crystal & space group & method & mean separation ⟨d⟩ between gold and its 4 closest neighbors [angstrom] \\
\hline
Sr2PdAu3Ge4 & #21 & r2SCAN & 2.628 \\
Li4AgAuF10 & #38 & PBE & 1.971 \\
Sr2Pd3AuGe4 & C222 & r2SCAN & 2.602 \\